{"formula": "amorphous SiO2 with 4.1 OH/nm²", "case": "tricarbonyl(trimethylenemethane)ruthenium adsorbed on a full inhibitor layer of pivalic acid (bound by tBuCOOH + OH* → C5H9O2* + H2O; 2.8 per nm²), 1.45 nm² surface unit cell", "xc": "transition-state theory on ωB97M-V//r2SCAN+rVV10", "remark": "not checked against measurements; one patch of a glass that a learned potential made; the slab has a lower form; with estimated vibrations", "Arrhenius E_a for molecular desorption at 250 °C [eV]": 0.62, "log10 of the rate coefficient for molecular desorption in s⁻¹ at 150 °C": 10.2, "log10 of the rate coefficient for molecular desorption in s⁻¹ at 250 °C": 11.6, "log10 of the rate coefficient for molecular desorption in s⁻¹ at 350 °C": 12.5}
{"formula": "clean W(110) surface", "case": "tetrakis(ethylmethylamido)hafnium adsorbed on a full inhibitor layer of acetylacetone (enol) (bound by Hacac → C5H7O2* + ½ H2; 2.7 per nm²), less one molecule per cell,, 1.48 nm² surface unit cell", "xc": "transition-state theory on rev-vdW-DF2//r2SCAN+rVV10", "remark": "not checked against measurements; with estimated vibrations", "Arrhenius E_a for molecular desorption at 250 °C [eV]": 0.80, "log10 of the rate coefficient for molecular desorption in s⁻¹ at 150 °C": 10.9, "log10 of the rate coefficient for molecular desorption in s⁻¹ at 250 °C": 12.7}